First-principles data

* Ta2MoN3 [Pmc21]: PET-MAD-S 1.6 (machine-learned potential) (remark: without LO-TO splitting) highest phonon wavenumber at q = 0 (without LO–TO splitting) 727 cm⁻¹
* tetragonal AgCa5 [P4/mmm, tetragonal]: PBEsol (remark: without LO-TO splitting) highest phonon wavenumber at q = 0 (without LO–TO splitting) 175 cm⁻¹
* tetragonal Cu2AuSiS4 [I-42m, tetragonal]: MACE-MPA-0 (machine-learned potential) (remark: without LO-TO splitting) highest phonon wavenumber at q = 0 (without LO–TO splitting) 430 cm⁻¹
* tetragonal Fe2YBSi [I4mm, tetragonal]: PBEsol (remark: doubtful: it relaxed to a cell whose proportions differ from the given one's by over 8%; without LO-TO splitting) highest phonon wavenumber at q = 0 (without LO–TO splitting) 516 cm⁻¹
* monoclinic Al4Ni4CoTi [Cm, monoclinic]: PBEsol (remark: without LO-TO splitting) highest phonon wavenumber at q = 0 (without LO–TO splitting) 355 cm⁻¹
* hexagonal Al3AuRh2Zr3 [P-62m, hexagonal]: PET-MAD-S 1.6 (machine-learned potential) (remark: without LO-TO splitting) highest phonon wavenumber at q = 0 (without LO–TO splitting) 328 cm⁻¹
* tetragonal MgGeN2 [I-42d, tetragonal]: PBEsol (remark: without LO-TO splitting) highest phonon wavenumber at q = 0 (without LO–TO splitting) 737 cm⁻¹
* SrRh2As2 [P21/c]: MACE-MPA-0 (machine-learned potential) (remark: without LO-TO splitting) highest phonon wavenumber at q = 0 (without LO–TO splitting) 211 cm⁻¹
* AgGa2AsSe2 [I-4m2]: PBEsol (remark: without LO-TO splitting) highest phonon wavenumber at q = 0 (without LO–TO splitting) 265 cm⁻¹
* orthorhombic Li2KSb [Pmmn, orthorhombic]: PET-OMat-S (machine-learned potential) (remark: without LO-TO splitting) highest phonon wavenumber at q = 0 (without LO–TO splitting) 386 cm⁻¹
* tetragonal ZnHfMg [P4/nmm, tetragonal]: BEEF-vdW (remark: without LO-TO splitting) highest phonon wavenumber at q = 0 (without LO–TO splitting) 259 cm⁻¹
* tetragonal CdMg2N2 [I4/mmm, tetragonal]: PBEsol (remark: without LO-TO splitting) highest phonon wavenumber at q = 0 (without LO–TO splitting) 615 cm⁻¹
* tetragonal Rh4Sc [I4/m, tetragonal]: PBEsol (remark: without LO-TO splitting) highest phonon wavenumber at q = 0 (without LO–TO splitting) 241 cm⁻¹
* monoclinic CdCu2GeSTe3 [Cm, monoclinic]: PBEsol (remark: without LO-TO splitting) highest phonon wavenumber at q = 0 (without LO–TO splitting) 310 cm⁻¹
* FeCoNi2 [P-3m1]: SevenNet-0 (machine-learned potential) (remark: without LO-TO splitting) highest phonon wavenumber at q = 0 (without LO–TO splitting) 344 cm⁻¹
* hexagonal Pb3ZnCa5 [P63/mcm, hexagonal]: PET-OMAD-S (machine-learned potential) (remark: without LO-TO splitting) highest phonon wavenumber at q = 0 (without LO–TO splitting) 222 cm⁻¹
* Mg2Cd2HgS5 [Cm]: PBEsol (remark: without LO-TO splitting) highest phonon wavenumber at q = 0 (without LO–TO splitting) 354 cm⁻¹
* orthorhombic Co5FeZr6 [Cmmm, orthorhombic]: PBEsol (remark: without LO-TO splitting) highest phonon wavenumber at q = 0 (without LO–TO splitting) 225 cm⁻¹
* Ta2Nb2CrN5 [I4mm]: MACE-MPA-0 (machine-learned potential) (remark: not the ground state; without LO-TO splitting) highest phonon wavenumber at q = 0 (without LO–TO splitting) 545 cm⁻¹
* trigonal Mo3W4Nb2 [P-3m1, trigonal]: PET-OMAD-S (machine-learned potential) (remark: without LO-TO splitting) highest phonon wavenumber at q = 0 (without LO–TO splitting) 235 cm⁻¹
* hexagonal AuSrP [P-6m2, hexagonal]: PBEsol (remark: without LO-TO splitting) highest phonon wavenumber at q = 0 (without LO–TO splitting) 238 cm⁻¹
* rhombohedral CuAg2Co [R3m, rhombohedral]: PET-OMat-S (machine-learned potential) (remark: without LO-TO splitting) highest phonon wavenumber at q = 0 (without LO–TO splitting) 238 cm⁻¹
* orthorhombic TiSbTe [Immm, orthorhombic]: PET-MAD-S 1.6 (machine-learned potential) (remark: without LO-TO splitting) highest phonon wavenumber at q = 0 (without LO–TO splitting) 269 cm⁻¹
* hexagonal Mn3BaAs3 [P63/m, hexagonal]: MACE-MPA-0 (machine-learned potential) (remark: without LO-TO splitting) highest phonon wavenumber at q = 0 (without LO–TO splitting) 300 cm⁻¹